Formula; System; Theory; Remark; Transition-state energy relative to that on the clean surface, both referenced to the gas phase [eV]
elementary step H2O* + Cl* ⟶ HCl* + OH* on Cl-precovered Mo(110) at 5.3 Cl per nm²; slab cell with a surface area of 1.12 nm²; r²SCAN+rVV10//rev-vdW-DF2; "the same calculation in rev-vdW-DF2 missed its lab check on clean surfaces' barriers; the saddle has no imaginary mode on a rigid slab; the layer rearranges into a higher form than its reference, and a lower one may exist; the clean surface's value is doubtful"; 0.41
reaction Rh(acac)(cod)* → Rh(CH3C(O)CHC(CH2)O)(cod)* + H* on Rh(111) precovered with 4.5 C2H5 per nm²; 1.57 nm² cell, acac: acetylacetonate, cod: 1,5-cyclooctadiene; RPBE//rev-vdW-DF2; it binds differently on the clean surface; 2.05
Ni(iPr-amd)2* → Ni(CH3CH(CH3)NC(CH3)NC(CH3)CH3)(iPr-amd)* + H* on the mixed Al/Ni-terminated NiAl(110) surface bearing 3.0 C2H5 per nm²; 1.64 nm² cell, iPr-amd: N,N'-diisopropylacetamidinate; r²SCAN+rVV10//rev-vdW-DF2; "the same calculation in rev-vdW-DF2 missed its lab check on clean surfaces' barriers; the clean surface was searched harder than the layer; it binds differently on the clean surface"; 0.88
reaction Co(acac)2* → Co(acac)* + acac* on Al/Co-terminated CoAl(110) precovered with 5.0 CH3 per nm²; 1.6 nm² cell, acac: acetylacetonate; optB88-vdW//rev-vdW-DF2; "the same calculation in rev-vdW-DF2 missed its lab check on clean surfaces' barriers; the layer rearranges into a higher form than its reference, and a lower one may exist; the clean surface was searched harder than the layer; getting through the layer probably has a higher barrier; only an estimate, as no saddle converged; it binds differently on the clean surface"; 0.64
Ir(CH2CHCH2)3* → Ir(CH2CHCH2)2(CH2CCH2)* + H* on Ir(111) precovered with 5.6 CO/nm²; slab cell with a surface area of 1.61 nm²; optB88-vdW//rev-vdW-DF2; "the same calculation in rev-vdW-DF2 missed its lab check on clean surfaces' barriers; the barrier may be too low, as DFT didn't follow the whole path; it binds differently on the clean surface"; 0.27
reaction Ni(tmeda)Cl2* → NiCl2* + tmeda* on Ni/Si-terminated NiSi(111) precovered with 2.6 Si per nm²; 1.54 nm² cell, tmeda: tetramethylethylenediamine; RPBE//rev-vdW-DF2; "the saddle has no imaginary mode on a rigid slab; the surface itself rearranges; the clean surface's value is doubtful; DFT didn't follow the whole path; may be bound too weakly, as this method favours another spin; further bonds break past the saddle; it binds differently on the clean surface"; 0.56
the reaction Si3H8* → SiH3SiHSiH3* + H* on Si-terminated tetragonal MoSi2(112) precovered with 3.6 (Cp) per nm²; 1.65 nm² cell; r²SCAN+rVV10//rev-vdW-DF2; "the same calculation in rev-vdW-DF2 missed its lab check on clean surfaces' barriers; the barrier may be too high, as the path starts above the reactants' lowest state; the layer rearranges into a higher form than its reference, and a lower one may exist; the search may have missed a lower arrangement of the layer; the clean surface's cell may differ in width"; 1.09
the reaction SiH2I2* → SiHI2* + H* on Ru/Si-terminated CsCl-type RuSi(110) precovered with 12.3 O per nm²; 0.97 nm² cell; RPBE//rev-vdW-DF2; "the layer has a lower arrangement that the search missed; the surface itself rearranges; counts from the reactant's rearranged layer; the search may have missed a lower arrangement of the layer; may include a further rebuilding of the surface; it binds differently on the clean surface; the clean surface's value is doubtful"; 2.13
the reaction SiH3* → SiH2* + H* on Si-terminated IrSi(011) (axes b < a < c) precovered with 15.3 Si per nm²; 1.57 nm² cell; RPBE//rev-vdW-DF2; "the layer is metastable; the clean surface's value is doubtful"; 0.82
surface Al(CH3)3 splitting into Al(CH3)2 and CH3, all adsorbed, on Al/Rh-terminated RhAl(110) precovered with 7.9 CH3 per nm²; slab cell with a surface area of 1.01 nm²; rev-vdW-DF2; "this method missed its lab check on clean surfaces' barriers; the barrier may be too high, as the path starts above the reactants' lowest state; it binds differently on the clean surface; the clean surface's value is doubtful"; 2.49
the reaction SiHCl3* → SiHCl2* + Cl* on Si-terminated C54-TiSi2(111) precovered with 5.9 I per nm²; 1.36 nm² cell; RPBE//rev-vdW-DF2; "the layer has a lower arrangement that the search missed; the surface itself rearranges; only an estimate, as no saddle converged; it binds differently on the clean surface"; 1.87
MoCl4* → MoCl3* + Cl* over Si-terminated Mo3Si(110) in the presence of 7.4 CH3 per nm²; slab cell with a surface area of 1.35 nm²; RPBE//rev-vdW-DF2; "the layer has a lower arrangement that the search missed; the layer rearranges into a higher form than its reference, and a lower one may exist; it binds differently on the clean surface"; 5.30
reaction Ni(CH2CHCH2)(Cp)* → Ni(CH2CHCH)(Cp)* + H* on Ni-terminated δ-Ni2Si(100) (axes b < a < c) precovered with 7.6 H per nm²; slab cell with a surface area of 1.05 nm²; r²SCAN+rVV10//rev-vdW-DF2; "the same calculation in rev-vdW-DF2 missed its lab check on clean surfaces' barriers; the barrier may be too high, as the path starts above the reactants' lowest state; the layer rearranges into a higher form than its reference, and a lower one may exist; it binds differently on the clean surface"; 1.87
reaction Si3H8* → SiH3SiH2SiH2* + H* on Si-terminated PtSi(011) (axes b < a < c) precovered with 5.1 F per nm²; slab cell with a surface area of 1.58 nm²; optB88-vdW//rev-vdW-DF2; "the same calculation in rev-vdW-DF2 missed its lab check on clean surfaces' barriers; it binds differently on the clean surface"; 0.05
reaction Ti(N(CH3)2)2Cl2* → Ti(N(CH3)2)Cl2* + N(CH3)2* on Al-terminated γ-TiAl(110) precovered with 7.3 Cl per nm²; slab cell with a surface area of 1.37 nm²; optB88-vdW//rev-vdW-DF2; "the same calculation in rev-vdW-DF2 missed its lab check on clean surfaces' barriers; the layer has a lower arrangement that the search missed; the surface itself rearranges; counts from the reactant's rearranged layer; the top may be too high, as its layer is in a higher form than the reactant's; the search may have missed a lower arrangement of the layer; may include a further rebuilding of the surface; the layer is metastable; it binds differently on the clean surface"; 1.60
SiH3Cl* → SiH2Cl* + H* over Si-terminated CoSi2(111) in the presence of 3.6 CO per nm²; slab cell with a surface area of 1.12 nm²; rev-vdW-DF2; "this method missed its lab check on clean surfaces' barriers; DFT didn't follow the whole path; the clean surface's value is doubtful; it binds differently on the clean surface"; 0.41